First-principles data

formula & symmetry & functional & result \\
\hline
sodium hexafluorotantalate & #132 & HSE06 & atomic volume 14.4 Å³ per atom \\
TiTa2W8 & #12 & PBEsol & Θ_D (elastic) 333.8 K \\